## Si self-diffusion in bulk diamond-cubic Si, charge 0
r²SCAN results
remark: not checked against measurements
formation energy of the Si self-interstitial: 4.13 eV